Relaxed structures from a DFT study of Ru on Si's site at the perfect 60° dislocation in Si (Fd-3m)

They can include metastable forms and reference structures, such as a clean host or a free molecule. Learned potentials proposed many of the starting structures, and made any amorphous part.

The defect in the dipole's cell (RuSi575, charge -2), relaxed in r2SCAN:
576
Lattice="18.2425 -18.9558 -1.0481 21.6862 18.9558 0.6063 0 0 15.3992" pbc="T T T"
Si 23.915 -0.371 -0.182
Si 26.099 0.448 -0.181
Si 17.628 -2.759 -0.062
Si 19.831 -16.202 0.008
Si 22.112 -15.395 0.021
Si 20.06 -6.712 0.049
Si 22.272 -5.908 0.048
Si 15.478 -3.596 0.006
Si 22.126 -3.54 -0.035
Si 24.34 -2.718 -0.015
Si 15.49 -15.435 0.064
Si 15.648 -13.083 0.131
Si 22.284 -13.027 0.07
Si 24.554 -12.26 0.11
Si 17.853 -12.249 0.086
Si 17.9 -9.888 0.104
Si 24.603 -9.864 0.108
Si 20.111 -9.076 0.081
Si 13.501 -6.832 0.144
Si 26.853 -6.63 0.12
Si 15.643 -5.949 0.085
Si 29.103 -3.264 0.133
Si 11.289 -3.18 0.142
Si 13.546 -9.15 0.173
Si 26.856 -9.059 0.166
Si 29.098 -5.726 0.185
Si 11.348 -9.885 0.339
Si 10.883 -0.931 0.329
Si 31.525 -2.593 0.372
Si 32.146 -0.254 0.44
Si 9.123 -6.149 0.477
Si 38.783 -0.428 0.514
Si 34.455 0.416 0.516
Si 6.908 -6.795 0.595
Si 9.133 -3.861 0.585
Si 34.954 2.738 0.719
Si 4.973 -2.744 0.753
Si 30.834 3.855 0.899
Si 33.041 6.766 0.88
Si 5.42 -0.408 0.968
Si 7.695 0.314 1.036
Si 1.131 0.414 0.973
Si 30.826 6.134 1.012
Si 8.398 2.622 1.132
Si 28.602 9.851 1.125
Si 28.729 3.029 1.234
Si 10.839 3.293 1.34
Si 10.843 5.748 1.295
Si 26.481 6.737 1.263
Si 13.087 9.065 1.315
Si 26.417 9.076 1.268
Si 24.296 13.061 1.34
Si 29.188 0.711 1.4
Si 17.678 5.912 1.429
Si 24.309 5.929 1.379
Si 13.094 6.638 1.358
Si 19.891 6.708 1.423
Si 19.836 9.071 1.396
Si 15.34 9.867 1.374
Si 22.048 9.873 1.367
Si 22.089 12.233 1.391
Si 15.383 12.262 1.375
Si 17.655 13.024 1.413
Si 24.442 15.415 1.415
Si 15.623 2.726 1.493
Si 22.305 2.745 1.535
Si 17.832 3.547 1.51
Si 24.449 3.582 1.476
Si 17.816 15.391 1.465
Si 20.1 16.187 1.476
Si 13.973 -0.458 1.673
Si 20.558 -0.409 1.72
Si 16.113 0.388 1.661
Si 22.742 0.406 1.72
Si 27.198 -0.321 1.846
Si 18.766 -15.402 1.945
Si 18.762 -3.563 1.879
Si 25.55 -3.5 1.946
Si 14.372 -2.809 1.925
Si 20.947 -2.756 1.867
Si 16.53 -16.244 1.968
Si 18.94 -13.041 2
Si 21.176 -12.234 1.996
Si 21.227 -9.867 2.005
Si 16.805 -9.096 2.035
Si 23.463 -9.074 2.022
Si 16.743 -6.742 2.01
Si 23.425 -6.696 1.986
Si 18.928 -5.923 1.966
Si 25.658 -5.881 2.025
Si 12.358 -3.908 2.046
Si 27.792 -2.628 2.017
Si 14.595 -12.262 2.068
Si 14.622 -9.925 2.094
Si 27.978 -9.912 2.11
Si 30.229 -6.606 2.133
Si 12.432 -6.191 2.121
Si 32.516 -5.869 2.249
Si 10.237 -9.17 2.301
Si 32.636 -3.482 2.286
Si 10.226 -6.868 2.363
Si 34.977 -2.756 2.353
Si 35.479 -0.424 2.432
Si 31.289 0.682 2.415
Si 5.859 -5.966 2.542
Si 8.113 -2.952 2.546
Si 37.753 0.377 2.456
Si 5.923 -3.636 2.644
Si 33.992 3.614 2.678
Si 10.835 -0.897 2.775
Si 31.79 2.948 2.769
Si 34.078 5.944 2.775
Si 2.176 -0.398 2.898
Si 4.461 0.413 2.936
Si 8.555 -0.667 2.957
Si 4.957 2.747 2.993
Si 29.72 6.823 2.971
Si 29.695 9.125 3.031
Si 7.299 3.472 3.058
Si 7.425 5.864 3.092
Si 27.575 5.971 3.18
Si 9.711 6.607 3.196
Si 11.964 9.913 3.22
Si 25.323 9.903 3.189
Si 25.344 12.239 3.241
Si 12.147 2.626 3.32
Si 27.666 3.621 3.258
Si 14.286 5.878 3.304
Si 16.52 6.693 3.341
Si 23.2 6.726 3.302
Si 16.479 9.073 3.307
Si 23.139 9.078 3.284
Si 18.717 9.859 3.321
Si 18.764 12.227 3.334
Si 21.003 13.027 3.327
Si 25.553 2.771 3.404
Si 14.394 3.494 3.381
Si 21.172 3.557 3.438
Si 21.013 5.916 3.352
Si 21.173 15.387 3.389
Si 23.414 16.221 3.368
Si 12.684 0.305 3.499
Si 18.99 2.749 3.459
Si 17.226 -0.422 3.626
Si 19.392 0.402 3.616
Si 23.901 -0.402 3.695
Si 26.059 0.464 3.729
Si 22.109 -3.555 3.817
Si 17.636 -2.765 3.794
Si 24.324 -2.745 3.839
Si 19.834 -16.201 3.859
Si 15.492 -15.437 3.909
Si 22.11 -15.389 3.87
Si 22.282 -13.025 3.919
Si 17.856 -12.253 3.936
Si 20.107 -9.083 3.929
Si 20.053 -6.719 3.897
Si 15.642 -5.956 3.94
Si 22.265 -5.921 3.898
Si 15.488 -3.601 3.85
Si 11.213 -2.999 3.855
Si 15.648 -13.081 3.973
Si 24.551 -12.259 3.958
Si 17.897 -9.892 3.954
Si 24.599 -9.868 3.956
Si 26.854 -9.069 4.017
Si 13.513 -6.873 4.047
Si 26.845 -6.646 3.973
Si 29.097 -5.763 4.04
Si 29.09 -3.317 3.994
Si 13.549 -9.184 4.051
Si 11.343 -9.908 4.193
Si 31.521 -2.652 4.214
Si 9.131 -6.098 4.315
Si 32.145 -0.335 4.313
Si 6.916 -6.756 4.439
Si 9.126 -3.798 4.41
Si 38.793 -0.436 4.37
Si 34.455 0.4 4.368
Si 4.996 -2.745 4.618
Si 34.953 2.731 4.571
Si 33.027 6.739 4.733
Si 1.118 0.418 4.818
Si 30.814 3.78 4.762
Si 5.514 -0.419 4.86
Si 30.811 6.079 4.856
Si 7.862 0.293 4.974
Si 8.429 2.628 4.993
Si 28.6 9.891 4.975
Si 10.849 5.752 5.149
Si 26.445 6.819 5.074
Si 26.402 9.137 5.094
Si 28.725 2.946 5.247
Si 10.854 3.3 5.199
Si 24.304 5.937 5.222
Si 13.098 6.64 5.21
Si 13.088 9.065 5.165
Si 19.834 9.073 5.247
Si 15.343 9.863 5.226
Si 22.047 9.878 5.217
Si 22.088 12.238 5.243
Si 15.387 12.254 5.228
Si 24.301 13.056 5.192
Si 15.609 2.726 5.34
Si 24.453 3.583 5.315
Si 17.674 5.911 5.28
Si 19.889 6.708 5.273
Si 17.658 13.016 5.265
Si 17.824 15.38 5.317
Si 24.455 15.414 5.275
Si 20.101 16.181 5.326
Si 22.303 2.751 5.372
Si 17.822 3.542 5.362
Si 13.841 -0.501 5.495
Si 16.009 0.377 5.494
Si 20.54 -0.414 5.562
Si 22.699 0.407 5.556
Si 18.76 -3.57 5.734
Si 20.942 -2.76 5.72
Si 27.248 -0.327 5.692
Si 16.533 -16.241 5.817
Si 18.77 -15.405 5.797
Si 21.176 -12.237 5.849
Si 23.42 -6.701 5.838
Si 18.931 -5.929 5.818
Si 12.287 -3.737 5.809
Si 25.541 -3.507 5.8
Si 14.375 -2.811 5.762
Si 18.941 -13.044 5.853
Si 14.607 -12.28 5.922
Si 21.224 -9.869 5.857
Si 16.807 -9.097 5.886
Si 23.461 -9.08 5.874
Si 16.748 -6.742 5.862
Si 12.386 -6.063 5.937
Si 25.654 -5.888 5.878
Si 27.79 -2.644 5.866
Si 14.635 -9.953 5.953
Si 27.978 -9.914 5.963
Si 30.231 -6.616 5.992
Si 10.243 -9.146 6.14
Si 32.518 -5.878 6.103
Si 32.641 -3.492 6.146
Si 10.219 -6.843 6.202
Si 34.983 -2.764 6.203
Si 35.486 -0.433 6.289
Si 37.761 0.378 6.307
Si 31.383 0.647 6.28
Si 5.874 -5.954 6.401
Si 8.174 -2.948 6.419
Si 29.1 0.877 6.393
Si 5.967 -3.622 6.51
Si 34.014 3.619 6.535
Si 31.823 2.938 6.633
Si 34.085 5.946 6.627
Si 2.145 -0.397 6.736
Si 4.414 0.422 6.75
Si 4.952 2.75 6.837
Si 29.715 6.847 6.802
Si 8.757 -0.722 6.914
Si 7.297 3.485 6.901
Si 7.423 5.871 6.939
Si 29.703 9.147 6.866
Si 27.58 3.879 7.044
Si 27.509 6.162 7.014
Si 9.71 6.609 7.046
Si 23.141 9.083 7.132
Si 11.965 9.908 7.074
Si 25.328 9.904 7.052
Si 25.356 12.243 7.097
Si 12.15 2.595 7.18
Si 25.564 2.793 7.238
Si 14.392 3.485 7.237
Si 14.284 5.871 7.157
Si 21.016 5.916 7.201
Si 16.519 6.69 7.195
Si 23.202 6.73 7.151
Si 16.478 9.071 7.162
Si 18.716 9.859 7.174
Si 18.761 12.227 7.19
Si 21 13.025 7.181
Si 21.163 15.385 7.244
Si 23.399 16.219 7.214
Si 18.994 2.749 7.305
Si 21.179 3.556 7.286
Si 17.214 -0.418 7.447
Si 12.75 0.279 7.426
Si 23.822 -0.399 7.516
Si 19.388 0.401 7.455
Si 25.962 0.443 7.507
Si 17.625 -2.76 7.639
Si 19.83 -16.206 7.716
Si 22.111 -15.398 7.725
Si 22.263 -5.921 7.75
Si 15.476 -3.597 7.706
Si 22.108 -3.556 7.667
Si 24.316 -2.735 7.688
Si 15.504 -15.441 7.764
Si 15.651 -13.088 7.833
Si 22.282 -13.031 7.773
Si 17.855 -12.252 7.787
Si 24.553 -12.264 7.812
Si 17.897 -9.892 7.805
Si 24.6 -9.87 7.81
Si 20.107 -9.083 7.781
Si 13.5 -6.833 7.843
Si 20.052 -6.72 7.75
Si 26.846 -6.644 7.825
Si 15.642 -5.95 7.785
Si 29.095 -3.304 7.848
Si 11.291 -3.176 7.841
Si 13.546 -9.151 7.872
Si 26.854 -9.069 7.869
Si 29.098 -5.756 7.892
Si 11.346 -9.882 8.036
Si 10.884 -0.927 8.028
Si 31.534 -2.637 8.066
Si 9.124 -6.141 8.177
Si 38.77 -0.429 8.248
Si 32.214 -0.329 8.211
Si 34.494 0.39 8.244
Si 6.908 -6.781 8.295
Si 9.135 -3.854 8.285
Si 34.973 2.723 8.421
Si 4.973 -2.745 8.454
Si 30.805 3.844 8.584
Si 33.036 6.768 8.573
Si 5.418 -0.408 8.668
Si 7.694 0.314 8.736
Si 1.123 0.411 8.69
Si 30.821 6.13 8.687
Si 29.045 0.93 8.843
Si 8.397 2.622 8.833
Si 28.597 9.869 8.827
Si 28.634 3.182 8.954
Si 10.839 3.292 9.041
Si 10.843 5.747 8.996
Si 26.434 6.829 8.983
Si 13.089 9.061 9.017
Si 26.395 9.142 8.976
Si 24.298 13.056 9.041
Si 17.681 5.913 9.131
Si 24.297 5.937 9.075
Si 13.096 6.636 9.059
Si 19.894 6.709 9.124
Si 19.837 9.072 9.097
Si 15.342 9.866 9.081
Si 22.05 9.873 9.069
Si 22.089 12.233 9.093
Si 15.384 12.261 9.09
Si 17.656 13.022 9.122
Si 24.442 15.411 9.116
Si 15.624 2.727 9.194
Si 22.308 2.752 9.225
Si 17.834 3.547 9.212
Si 24.457 3.586 9.157
Si 17.815 15.39 9.184
Si 20.098 16.186 9.186
Si 13.973 -0.456 9.376
Si 20.539 -0.408 9.424
Si 27.183 -0.281 9.448
Si 16.113 0.389 9.366
Si 22.714 0.411 9.43
Si 18.758 -3.564 9.58
Si 25.55 -3.486 9.645
Si 14.373 -2.807 9.626
Si 20.943 -2.756 9.57
Si 16.522 -16.246 9.681
Si 18.76 -15.403 9.651
Si 18.938 -13.042 9.704
Si 21.175 -12.234 9.698
Si 21.227 -9.866 9.706
Si 16.802 -9.098 9.736
Si 23.463 -9.072 9.724
Si 16.741 -6.744 9.711
Si 23.426 -6.692 9.687
Si 18.925 -5.925 9.668
Si 25.659 -5.872 9.726
Si 12.359 -3.904 9.745
Si 27.79 -2.596 9.704
Si 14.589 -12.266 9.764
Si 14.619 -9.928 9.793
Si 27.978 -9.915 9.814
Si 30.229 -6.617 9.843
Si 12.435 -6.187 9.82
Si 10.241 -9.161 9.999
Si 32.51 -5.861 9.962
Si 32.615 -3.467 10.02
Si 31.134 0.706 10.026
Si 10.229 -6.861 10.062
Si 34.958 -2.751 10.067
Si 5.859 -5.965 10.248
Si 8.114 -2.951 10.246
Si 35.412 -0.413 10.213
Si 37.712 0.381 10.19
Si 5.925 -3.635 10.347
Si 31.788 2.929 10.434
Si 33.987 3.606 10.356
Si 10.836 -0.896 10.475
Si 34.071 5.937 10.465
Si 2.181 -0.403 10.605
Si 4.464 0.411 10.639
Si 8.557 -0.667 10.656
Si 4.957 2.745 10.696
Si 29.723 6.834 10.655
Si 29.701 9.134 10.722
Si 7.3 3.471 10.761
Si 7.425 5.862 10.794
Si 27.546 6.079 10.882
Si 9.711 6.606 10.898
Si 11.965 9.907 10.922
Si 25.318 9.917 10.916
Si 12.148 2.626 11.021
Si 27.633 3.769 10.961
Si 14.287 5.877 11.005
Si 16.522 6.691 11.044
Si 23.204 6.721 11.011
Si 16.481 9.071 11.012
Si 23.141 9.076 10.988
Si 18.72 9.858 11.024
Si 18.766 12.225 11.04
Si 25.342 12.248 10.954
Si 21.006 13.025 11.031
Si 25.566 2.794 11.081
Si 14.396 3.494 11.083
Si 21.185 3.558 11.139
Si 21.016 5.916 11.056
Si 21.175 15.384 11.095
Si 23.417 16.216 11.072
Si 12.683 0.305 11.201
Si 19 2.749 11.159
Si 17.231 -0.42 11.334
Si 19.398 0.403 11.329
Si 23.935 -0.374 11.371
Si 26.104 0.489 11.379
Si 22.12 -3.542 11.516
Si 17.636 -2.765 11.496
Si 24.333 -2.719 11.539
Si 19.832 -16.2 11.561
Si 15.461 -15.441 11.61
Si 22.109 -15.388 11.571
Si 22.282 -13.023 11.62
Si 17.846 -12.254 11.636
Si 20.108 -9.079 11.63
Si 20.058 -6.713 11.597
Si 15.641 -5.957 11.641
Si 22.271 -5.91 11.598
Si 15.488 -3.601 11.551
Si 11.213 -2.998 11.556
Si 15.635 -13.084 11.675
Si 24.551 -12.257 11.659
Si 17.896 -9.891 11.654
Si 24.6 -9.864 11.657
Si 26.852 -9.063 11.718
Si 13.513 -6.874 11.747
Si 26.845 -6.638 11.674
Si 29.091 -5.754 11.734
Si 29.081 -3.311 11.687
Si 13.547 -9.186 11.751
Si 11.341 -9.914 11.889
Si 31.465 -2.59 11.922
Si 9.133 -6.099 12.016
Si 6.919 -6.762 12.141
Si 9.127 -3.799 12.11
Si 38.79 -0.435 12.077
Si 31.815 -0.207 12.118
Si 34.258 0.431 12.108
Si 4.999 -2.747 12.32
Si 34.91 2.731 12.275
Si 30.832 3.761 12.424
Si 33.022 6.731 12.424
Si 1.117 0.419 12.519
Si 30.81 6.059 12.527
Si 5.522 -0.421 12.56
Si 7.867 0.292 12.674
Si 8.431 2.628 12.693
Si 28.606 9.883 12.676
Si 28.755 2.852 12.753
Si 26.456 6.821 12.814
Si 26.407 9.139 12.82
Si 10.855 3.3 12.899
Si 10.849 5.752 12.85
Si 24.316 5.929 12.93
Si 13.099 6.64 12.91
Si 13.089 9.065 12.868
Si 19.836 9.069 12.949
Si 15.342 9.865 12.928
Si 22.05 9.873 12.921
Si 22.091 12.233 12.945
Si 15.384 12.259 12.934
Si 24.303 13.055 12.905
Si 15.613 2.725 13.041
Si 24.476 3.574 13.012
Si 17.677 5.907 12.982
Si 19.891 6.704 12.977
Si 17.656 13.018 12.967
Si 17.816 15.383 13.023
Si 24.459 15.412 12.981
Si 20.096 16.182 13.028
Si 22.321 2.755 13.075
Si 17.83 3.54 13.062
Si 13.841 -0.503 13.196
Si 16.009 0.376 13.197
Si 20.579 -0.405 13.266
Si 27.395 -0.157 13.331
Si 22.751 0.417 13.258
Si 18.768 -3.565 13.434
Si 20.952 -2.754 13.42
Si 16.516 -16.239 13.513
Si 18.758 -15.402 13.494
Si 21.177 -12.23 13.547
Si 23.439 -6.675 13.537
Si 18.935 -5.924 13.518
Si 12.286 -3.74 13.509
Si 25.582 -3.44 13.492
Si 14.374 -2.813 13.463
Si 27.832 -2.525 13.539
Si 18.938 -13.04 13.551
Si 14.595 -12.279 13.622
Si 21.231 -9.859 13.556
Si 16.806 -9.095 13.586
Si 23.47 -9.062 13.573
Si 16.751 -6.739 13.561
Si 12.384 -6.067 13.637
Si 25.674 -5.84 13.575
Si 14.634 -9.952 13.653
Si 27.979 -9.909 13.661
Si 30.227 -6.603 13.689
Si 10.244 -9.157 13.839
Si 32.51 -5.852 13.798
Si 32.614 -3.456 13.84
Si 10.219 -6.852 13.901
Si 34.964 -2.745 13.897
Si 35.43 -0.407 13.962
Si 37.728 0.383 13.993
Si 5.877 -5.96 14.102
Si 8.175 -2.951 14.12
Si 30.862 0.772 14.147
Si 5.969 -3.628 14.211
Si 33.975 3.618 14.234
Si 31.779 2.933 14.342
Si 34.074 5.942 14.326
Si 2.157 -0.396 14.429
Si 4.422 0.423 14.446
Si 4.955 2.751 14.535
Si 29.748 6.818 14.494
Si 8.757 -0.725 14.615
Ru 28.598 1.374 14.554
Si 7.299 3.487 14.6
Si 7.424 5.873 14.637
Si 29.706 9.124 14.564
Si 27.63 3.719 14.706
Si 27.58 6.039 14.689
Si 9.711 6.613 14.745
Si 23.146 9.076 14.836
Si 11.964 9.917 14.772
Si 25.334 9.894 14.771
Si 25.359 12.236 14.808
Si 12.15 2.594 14.88
Si 14.392 3.484 14.935
Si 14.283 5.87 14.857
Si 21.021 5.913 14.905
Si 16.517 6.687 14.893
Si 23.208 6.722 14.855
Si 16.477 9.068 14.859
Si 18.715 9.856 14.872
Si 18.762 12.224 14.887
Si 21 13.023 14.878
Si 21.166 15.382 14.939
Si 23.4 16.222 14.912
Si 19.002 2.748 15.006
Si 25.557 2.784 14.966
Si 21.188 3.553 14.988
Si 17.225 -0.417 15.144
Si 12.746 0.277 15.125
Si 19.404 0.401 15.152
